Simulation summary

crystal; symmetry; functional; remark; electron effective mass m* [m_0]
C4H3N3; Pc; r²SCAN+D4; doubtful; 3.49